Ru impurity at the Σ5 (210)[001] symmetric tilt grain boundary in face-centered cubic Rh (one solute atom per 0.81 nm²) was studied in RPBE (remark: the same calculation in r2SCAN missed its lab check), where its segregation energy at the most stable site, relative to a substitutional site in bulk Rh (negative = favorable segregation) equals -0.05 eV.